With r2SCAN, we obtain for α-Ga2O3 (R-3c) with Sn at 3.12% of the Ga positions and a dopant density of 1.3 × 10²¹ /cm³ (periodic array of neutral dopants, at the undoped r2SCAN lattice, site symmetry 3) (remark: not checked against measurements) an average Sn nearest-neighbor distance of 2.062 Å, a shortest Sn nearest-neighbor distance of 2.010 Å, a max. Sn NN distance of 2.113 Å, a Sn displacement from the substitutional site of 0.00 Å and a mean undoped-host bond length at the substitution site of 1.999 Å. Calculations on Pd incorporated on the Ge sublattice (Pd_Ge) in α-quartz GeO2 with DD-RSH-CAM (remark: not converged with the cell's size; less sure for a partly filled d or f shell; the host's gap may be too wide) yield a trap level Et − Ev (0/3+) of 3.38 eV and a trap depth Ec − Et (0/3+) of 5.00 eV. Calculations on the gas-phase silylation ReCl5 + SiH4 → Re(SiH3)Cl4 + HCl with transition-state theory with Eckart tunneling on r²SCAN-D4//ωB97X-D3(BJ) (remark: not checked against measurements; strong spin-orbit coupling is left out) yield a log10 of the bimolecular rate constant in cm³/(molecule·s) at 100 °C (high-pressure limit) of -25.1, a log10 of the bimolecular rate constant in cm³/(molecule·s) at 200 °C (high-pressure limit) of -22.4, a log10 of the bimolecular rate constant in cm³/(molecule·s) at 300 °C (high-pressure limit) of -20.6 and a log10 of the bimolecular rate constant in cm³/(molecule·s) at 400 °C (high-pressure limit) of -19.3. With LAK on r²SCAN geometries, we obtain for an In atom (bonded to 6 O at 2.12 to 2.44 Å) in amorphous In-Zn oxide (In:Zn = 1:5) (defect-free, quenched sample 5) (remark: such values missed their lab check, which had only other elements; a learned potential made the glass) a ¹¹⁵In NQCC (C_Q) of -152 MHz.